{"compound": "a-Si₃N₄ surface bearing 4.3 NH₂ groups and 4.3 NH groups per nm²", "system": "reaction [C5H7O2]* + WF6 → F* + [C5H7O2]WF5 at a full inhibitor layer of acetylacetone (enol) (bound by Hacac + NH2* → C5H7O2* + NH3; 3.4 per nm²), less one molecule per cell,, 1.16 nm² cell", "method": "rev-vdW-DF2//r2SCAN+rVV10", "remark": "not checked against measurements; from a constrained structure, not a true saddle; its edge-sharing tetrahedra may be unusually reactive; one patch of a glass that a learned potential made; the slab has a lower form", "transition-state energy (relative to the separated reactants) [eV]": 2.19, "activation barrier (from the adsorbed state) [eV]": 2.57}
{"compound": "am-InGaZnO₄", "system": "Ga atom (bonded to 4 O; 3.57 Å from the defect) at interstitial H (charge -1; as a hydroxyl; nearest metals In at 2.6 Å, Zn at 2.6 Å, Ga at 2.7 Å, Ga at 2.8 Å and In at 3.0 Å)", "method": "LAK on r2SCAN geometries", "remark": "such values missed their lab check; a learned potential made the glass; metals trap two of the electrons, and in HSE06 such forms are almost never as stable as charge +1; includes a lasting rearrangement of the glass", "quadrupole coupling C_Q of ⁷¹Ga [MHz]": -13.4}
{"compound": "electron-induced dipolar dissociation of gaseous BF₂(OH) into F⁻ and BF(OH)⁺", "method": "r2SCAN-D4//ωB97X-D3(BJ)", "remark": "not checked against measurements", "thermochemical threshold energy at 0 K [eV]": 11.56}
{"compound": "BaPd4B", "space_group": "Pnma", "system": "r2SCAN structure, axes b < a < c", "method": "DFT-HSE06", "product ρλ of resistivity and mean free path (constant mean free path, along a) [×10⁻¹⁶ Ω m²]": 18.9, "product ρλ of resistivity and mean free path (constant mean free path, along b) [×10⁻¹⁶ Ω m²]": 34.1, "product ρλ of resistivity and mean free path (constant mean free path, along c) [×10⁻¹⁶ Ω m²]": 62.0, "product ρλ of resistivity and mean free path (constant mean free path, from the conductivity's mean over directions) [×10⁻¹⁶ Ω m²]": 30.5}
{"compound": "product complex of the vapor-phase ligand redistribution Si(CH₃)₄ + BH₃ → SiH(CH₃)₃ + BH₂CH₃", "system": "singlet", "method": "ωB97X-D3(BJ)", "Si-C distance (bond that the reaction breaks) [Å]": 3.39, "Si-C Mayer bond order (bond that the reaction breaks)": 0.00, "B-H distance (bond that the reaction breaks) [Å]": 1.31, "B-H Mayer bond order (bond that the reaction breaks)": 0.41, "Si-H distance (bond that the reaction forms) [Å]": 1.61, "Si-H Mayer bond order (bond that the reaction forms)": 0.52}
{"compound": "gas-phase dissociative electron attachment e⁻ + GaMePh → GaPh + CH3⁻", "method": "r2SCAN-D4//ωB97X-D3(BJ)", "remark": "not checked against measurements", "thermochemical threshold energy at 0 K [eV]": 1.56}
{"compound": "indium phosphide (InP)", "system": "H_P center", "method": "r2SCAN+rVV10 with HSE06 band edges", "transition level above valence band (+2/0) [eV]": 0.58, "transition level below conduction band (+2/0) [eV]": 0.83}
{"compound": "reaction C2H4* → 2 CH2* on Ni-terminated δ-Ni2Si(100) (axes b < a < c)", "method": "optB88-vdW//rev-vdW-DF2", "remark": "not checked against measurements", "reaction energy (each species adsorbed separately) [eV]": 1.03}
{"compound": "gas-phase reaction TiCp(NEtMe)3 → TiCp(NEtMe)2 + NEtMe", "method": "a collision-limit estimate on ωB97M(2)//PBE0-D3(BJ)", "remark": "not checked against measurements", "log10 of an upper bound on the high-pressure rate constant in s⁻¹ (200 °C)": -11.3, "log10 of an upper bound on the high-pressure rate constant in s⁻¹ (300 °C)": -5.7, "log10 of an upper bound on the high-pressure rate constant in s⁻¹ (400 °C)": -1.8}
{"compound": "Ru(0001) with 4.0 O per nm² on its terrace", "system": "etch step *RuO + *O → RuO2(g) (the Ru is an adatom, and takes O from the terrace), 1.01 nm² cell", "method": "RPBE//r2SCAN+rVV10", "remark": "not checked against measurements; a structure isn't fully relaxed; its electronic state is in doubt; the open-shell product is less sure", "reaction energy (to the separated products) [eV]": 3.15, "desorption energy of the gaseous product [eV]": 2.97, "desorption energy of the gaseous product (from its lowest adsorbed form found) [eV]": 3.29}
{"compound": "HfCp2Me2 adsorbed on Si(100)-(2×1), with one H on each dimer atom", "system": "coverage 0.85 per nm², intact", "method": "HSE06-D3//r2SCAN+rVV10", "remark": "not checked against measurements", "adsorption energy (negative if bound) [eV]": -0.68}
{"compound": "polar orthorhombic (Pca21) HfO₂ with Y on 6.25% of the cation sites and Nb on 6.25% of the cation sites", "system": "stress-free, one quasi-random Hf28Y2Nb2O64 cell, lowest unconstrained path found for polarization reversal in 32 formula units", "method": "DFT (LDA)", "remark": "not checked against measurements", "switching barrier [meV per formula unit]": 55.1}
{"compound": "CO adsorbed on Si₀.₅Ge₀.₅(100) with OH on the Si and H on the Ge of each dimer, on alternate sides of the row", "system": "coverage 0.82 per nm², reacted: its C on 1 Ge and 1 Si, inserted into a surface bond, and in the surface 1 Ge-Si bond opened", "method": "HSE06-D3//r2SCAN+rVV10", "remark": "not checked against measurements; one random arrangement of the alloy; other products may be lower", "reactive adsorption energy from the gas (negative if exothermic) [eV]": -0.36}
{"compound": "c-C5H6 adsorbate on the (110) facet of W", "method": "detailed balance with unit sticking on rev-vdW-DF2", "remark": "this method missed its lab check on binding energies", "log10 of the desorption rate constant in s⁻¹ (200 °C)": -9.5, "log10 of the desorption rate constant in s⁻¹ (300 °C)": -4.7, "log10 of the desorption rate constant in s⁻¹ (400 °C)": -1.4}
{"compound": "H2O2 adsorbed on hydroxylated monoclinic HfO2(-111), with 2.3 terminal OH and 2.3 bridging OH per nm²", "system": "coverage 0.76 per nm², intact", "method": "r2SCAN+rVV10", "net Bader charge on the adsorbate [e]": -0.03, "vacuum level shift on adsorption [eV]": 0.18}
{"compound": "Gd-substituted wurtzite AlN (16.7% cation-site substitution)", "system": "stress-free, one quasi-random Al40Gd8N48 cell", "method": "DFT (LDA)", "static permittivity perpendicular to c (at fixed strain)": 9.76, "static permittivity along c (at fixed strain)": 11.88}